First-principles data

Task: estimate the DFT (r2SCAN) result for Zn$_2$Ga$_4$Al$_3$ (P3m1, no. 156).
Answer: unscreened plasma energy of free electrons 10.15 eV, least unscreened plasma energy over polarisations 10.06 eV, lowest plasmon 14.11 eV, plasmonic quality −ε1/ε2 at 633 nm 4.7, sunlight absorbed by an opaque piece 5 % and daylight through a 10 nm film 9 %

Q: What does DFT (r2SCAN) give for MoNi$_6$Zn (Pmm2, no. 25)?
A: The unscreened plasma energy of free electrons is 2.72 eV, the least unscreened plasma energy over polarisations is 2.35 eV, the lowest plasmon is 14.12 eV, the plasmonic quality −ε1/ε2 at 633 nm is 0.28, the sunlight absorbed by an opaque piece is 32 % and the daylight through a 10 nm film is 13 %.

Q: What does DFT (r2SCAN) give for Fe2PdAu (P4/mmm)?
A: The unscreened plasma energy of free electrons is 5.96 eV, the plasmonic quality −ε1/ε2 at 633 nm is 0.63, the sunlight absorbed by an opaque piece is 33 %, the daylight through a 10 nm film is 29 %, the width of hyperbolic range is 0.00 eV and the mean interband ε2 from 800 to 2500 nm is 41.

Q: What does DFT (r2SCAN) give for Nb$_6$VAu (Cmmm, no. 65)?
A: The unscreened plasma energy of free electrons is 4.17 eV, the least unscreened plasma energy over polarisations is 3.48 eV, the lowest plasmon is 13.11 eV, the plasmonic quality −ε1/ε2 at 633 nm is 0.41, the sunlight absorbed by an opaque piece is 31 % and the daylight through a 10 nm film is 18 %.

Q: What does DFT (r2SCAN) give for V3W13 (Amm2)?
A: The unscreened plasma energy of free electrons is 6.24 eV, the least unscreened plasma energy over polarisations is 6.18 eV, the lowest plasmon is 10.54 eV, the plasmonic quality −ε1/ε2 at 633 nm is 0.05, the sunlight absorbed by an opaque piece is 38 % and the daylight through a 10 nm film is 19 %.

Q: What does DFT (r2SCAN) give for ordered W$_{0.5}$Mo$_{0.5}$B (Pmc2$_1$, no. 26)?
A: The unscreened plasma energy of free electrons is 6.16 eV, the least unscreened plasma energy over polarisations is 4.97 eV, the plasmonic quality −ε1/ε2 at 633 nm is 0.34, the sunlight absorbed by an opaque piece is 33 %, the daylight through a 10 nm film is 21 % and the width of hyperbolic range is 0.00 eV.

Task: estimate the r²SCAN+rVV10 result for La$_2$In$_3$Bi$_3$ (Pmmm, no. 47).
Answer: unscreened plasma energy of free electrons 5.31 eV, least unscreened plasma energy over polarisations 3.74 eV, lowest plasmon 11.32 eV, plasmonic quality −ε1/ε2 at 633 nm 0.72, sunlight absorbed by an opaque piece 28 % and daylight through a 10 nm film 25 %

Task: estimate the DFT (r2SCAN) result for Ag4Zn (I4/mmm).
Answer: unscreened plasma energy of free electrons 8.72 eV, plasmonic quality −ε1/ε2 at 633 nm 5.9, sunlight absorbed by an opaque piece 11 %, daylight through a 10 nm film 49 %, width of hyperbolic range 0.00 eV and mean interband ε2 from 800 to 2500 nm 15

Task: estimate the r²SCAN+rVV10 result for AgNb2S4 (P3m1).
Answer: unscreened plasma energy of free electrons 2.38 eV, least unscreened plasma energy over polarisations 0.40 eV, lowest plasmon 0.84 eV, width of clear window above plasmon 0.40 eV, sunlight absorbed by an opaque piece 66 % and daylight through a 10 nm film 49 %

Q: What does DFT (r2SCAN) give for Nb2VB4 (Immm)?
A: The unscreened plasma energy of free electrons is 5.18 eV, the least unscreened plasma energy over polarisations is 4.90 eV, the lowest plasmon is 23.22 eV, the sunlight absorbed by an opaque piece is 42 %, the daylight through a 10 nm film is 22 % and the width of hyperbolic range is 0.00 eV.

Q: What does DFT (r2SCAN) give for Cu$_5$ZnSi (Cmcm, no. 63)?
A: The unscreened plasma energy of free electrons is 5.94 eV, the least unscreened plasma energy over polarisations is 5.13 eV, the lowest plasmon is 14.90 eV, the plasmonic quality −ε1/ε2 at 633 nm is 0.42, the sunlight absorbed by an opaque piece is 32 % and the daylight through a 10 nm film is 22 %.

Task: estimate the DFT (r2SCAN) result for Sc2FeRh5B2 (P4/mbm).
Answer: unscreened plasma energy of free electrons 2.62 eV, least unscreened plasma energy over polarisations 1.89 eV, lowest plasmon 21.09 eV, sunlight absorbed by an opaque piece 45 %, daylight through a 10 nm film 19 % and width of hyperbolic range 0.00 eV